Simulation summary

crystal	case	theory	result
the fourth intermediate in the aqueous cleavage of the Si-N bond of Si(SiH3)(NH2)2-NHSiH3 (a cluster model of silicon-rich nitride) by HF with H3O⁺	3 further explicit waters, etchant at 1 mol/L, its parts already together, associative path; at this point: adduct	B3LYP-D4/C-PCM	Si-N bond distance (bond to the leaving group) 2.017 angstrom
transition state of the gas-phase ligand exchange Cu(iPr-amd) + SiH3N(CH3)2 → Cu(N(CH3)2) + SiH3N(C(CH3)(NCH(CH3)2))(CH(CH3)2)	singlet path, step 1 of 2; iPr-amd: N,N'-diisopropylacetamidinate	ωB97X-D3(BJ)	r(Si–N) for the bond made in the reaction 2.39 angstrom; Mayer bond order of the Si–N bond formed in the reaction 0.34
second transition state in the aqueous cleavage of the Si-N bond of Si(CH3)2(NH2)-NHSiH3 (a cluster model of SiCN) by acid hydrolysis with H3O⁺	3 further explicit waters, etchant at 1 mol/L, associative path; at this point: H transfer	B3LYP-D4/C-PCM	Si-N bond distance (bond to the leaving group) 1.813 angstrom; imaginary frequency magnitude 602 1/cm
third transition state in the aqueous cleavage of the Si-N bond of SiF-NH at a corner of the cage Si4(NH)6, whose other corners bear H (a cluster model of silicon nitride) by F⁻	3 further explicit waters, etchant at 1 mol/L, associative path; at this point: Si-N breaks	B3LYP-D4/C-PCM	Si-N bond distance (bond to the leaving group) 2.466 angstrom; imaginary frequency magnitude 145 1/cm
the first intermediate in the aqueous cleavage of the Si-N bond of Si(CH3)(NH2)2-NHSiH3 (a cluster model of SiCN) by HF with H3O⁺	3 further explicit waters, etchant at 1 mol/L, its parts already together, associative path; at this point: adduct	B3LYP-D4/C-PCM	Si-N bond distance (bond to the leaving group) 1.720 angstrom; Si–F bond distance (new bond) 1.744 angstrom; entering group–reaction centre–leaving group bond angle 90 deg
third transition state in the aqueous cleavage of the Si-N bond of Si(OH)3-NH2 (a cluster model of silicon nitride) by acid hydrolysis with H3O⁺	3 further explicit waters, etchant at 1 mol/L, associative path; at this point: Si-N breaks	B3LYP-D4/C-PCM	Si-N bond distance (bond to the leaving group) 2.513 angstrom; imaginary frequency magnitude 121 1/cm
transition state of the gas-phase reaction HN(CH3)2 + Si(OH)3(Si(OH)3) → SiH(OH)3 + Si(OH)3(N(CH3)2)	singlet path, step 1 of 2; second reactant: a molecular model of an oxygen vacancy, which is an Si-Si bond; surface modeled: silica	ωB97X-D3(BJ)	r(Si–N) for the bond made in the reaction 1.88 angstrom; Mayer bond order of the Si–N bond formed in the reaction 0.77
the fourth transition state in the aqueous cleavage of the Si-N bond of SiF3-N(SiH3)2 (a cluster model of silicon nitride) by acid hydrolysis with H3O⁺	3 further explicit waters, etchant at 1 mol/L, associative path; at this point: Si-N breaks	B3LYP-D4/C-PCM	Si-N bond distance (bond to the leaving group) 2.548 angstrom; imaginary frequency magnitude 93 1/cm